Calculated properties

According to r2SCAN+rVV10, tetragonal La4Sb2O (space group I4/mmm) has a calculated VBM–CBM gap of 0.0 eV.

According to DFT-r2SCAN, hexagonal Sn3Pd2Y3 (space group P-62m) has a mean net atomic charge of Y from Bader analysis of 1.66 e, a mean net atomic charge of Pd from Bader analysis of -1.41 e and a mean net atomic charge of Sn from Bader analysis of -0.72 e.

According to DFT-r2SCAN, tetragonal Sn4Ag3Sr2Ge (space group P-4m2) has a ratio of absorption cross-section to particle volume for a small sphere suspended in water at wavelengths of 400 to 700 nm of 17 μm²/μm³ and a ratio of absorption cross-section to particle volume for a small sphere suspended in water at wavelengths of 700 to 1350 nm of 6.0 μm²/μm³.

According to r2SCAN+rVV10 shifted to the HSE06 gap, monoclinic In2TlNaBr4 (space group P2/m) has a n(589 nm) at 24° from c of 2.46, a refractive index along the b axis at 589 nm of 2.46 and a refractive index n at 43° from [100] (λ = 589 nm) of 2.48.